Te-substituted Pca2₁ Hf0.5Zr0.5O2, 3.12% of cation sites, fully relaxed, single Zr16Hf15TeO64 SQS by r2SCAN meta-GGA (remark: not checked against measurements) → bulk modulus K (VRH) 208 GPa, Hill shear modulus, G_H 110 GPa